{"formula": "Ni₃Fe", "sg": "#166", "case": "biaxial ε∥ = -2%, (0001) plane", "xc": "GGA-PBEsol", "net magnetic moment [μB/atom]": 1.03, "measured": "unstrained Ni3Fe (Cu3Au type, Pm-3m): saturation moment per atom = 1.2 μB (ordered, approximate)"}